compound & case & functional & remark & isotropic ¹⁷⁷Hf hyperfine coupling a [MHz] & axial ¹⁷⁷Hf hyperfine coupling b (A∥ = a + 2b) [MHz] \\
\hline
monoclinic hafnia & Lu–Zr defect pair (LuHf–ZrHf), charge 0, spin 1/2, about C1 symmetry, nucleus: Hf with 7 O at 2.04 to 2.21 Å, 2.21 Å from the atom with the most spin & PBEsol on HSE06 geometries & the isotropic part lacks core polarization & -10.4 & -0.34 \\